We ran r2SCAN on Hf4Fe4Ir2Rh2Al3In in Fmm2 and found that its ρ is 12.10 g/cm^3, its mean nearest-neighbour (NN) spacing is 2.649 Å, its length of lattice vector a is 8.736 Å, its lattice parameter b is 8.757 Å, its c is 12.37 Å and its Al–neighbour distance averaged over the 8 closest atoms is 2.659 Å.
When FeCoPd2Ni5 in Cm is calculated with HSE06, the E_f is -0.21 eV/atom.
When In4Ga3BSb8 in P3m1 is calculated with LDA, the density of states N(E) averaged over approximately E_F ± 0.4 eV is 0.086 states/eV per atom and the mixing energy relative to InBSb2 and InGaSb2 in the P3m1 structure is -3.650 meV atom⁻¹.
When the (100) surface of Hf2Si in I4/mcm (13.0 Å film) is calculated with r²SCAN+SOC, the density of states N(E) averaged over approximately E_F ± 0.2 eV is 0.559 states/eV per atom.
We ran PBEsol on Ru substituting for Ni in Hf3Co7Ni2 in C2/m (1 in 6) (remark: doubtful: two programs disagree under PBEsol) and found that its total magnetization of the cell is 0.360 Bohr magnetons and its largest atomic spin magnetic moment is 0.413 Bohr magnetons.
When a (100)-oriented surface of Ti6MoCu in I4/mmm (film 10.7 angstroms in thickness) is calculated with SOGGA (remark: doubtful: it includes the strain energy of another functional's geometry), the γ_surf is 2.08 J/m^2.
We ran PBEsol on Pb substituting for Y (6-fold site) in X2-Y2SiO5 in C2/c (1 in 8) and found that its total magnetization of the cell is 0.998 Bohr magnetons and its largest atomic spin magnetic moment is 0.261 Bohr magnetons.
When a zinc dopant on a mercury site (site 2 of 4) in Cd3Hg4STe6 in P1 (1/8 substitution) is calculated with r2SCAN, the ΔE_sub is -0.74 eV.
When Sb substituting for Ag (site 2 of 2) in AuAg2GeSe4 in I-4 (1 in 8) is calculated with PET-OMat-S (machine-learned potential), the ΔE_sub is -0.13 eV.
We ran HSE06+D3(BJ) on a neutral selenium interstitial in HfTiSe3Te in P2_1/m (24-atom cell, chemical potentials of the pure elements) (remark: doubtful: it includes the strain energy of another functional's geometry) and found that its formation energy is 0.90 eV.
When Li substituting for Sb (site 2 of 3) in SbTe in P-3m1 (1 in 24) is calculated with r²SCAN+D3(BJ), the length of lattice vector a is 4.267 Å, the c is 23.99 Å, the avg. dopant–NN distance (6 neighbors) is 2.983 Å and the per-atom volume change ΔV/V_0 is -2.311 %.
We ran r2SCAN on a sheet of Bi2STeI2 and found that its length of lattice vector a is 4.289 Å, its lattice parameter b is 7.568 Å and its z_max − z_min of the atomic positions is 3.913 Å.